Formula	Space group	Case	Theory	Electronic density of states near the Fermi level (within about 0.2 eV) [states/eV per atom]
CoLiAs	P4/nmm	(001)-oriented surface, 12.1 Å film	DFT (PBEsol)	0.756
CuAl6	C2/m	-	DFT (PBEsol)	0.386
Sn2AuNi	P-3m1	(11-20)-oriented surface, 8.4 Å film	DFT (PBE)	0.725
Sn4Ir	Ccce	(110)-oriented surface, 5.6 Å film	WC	0.560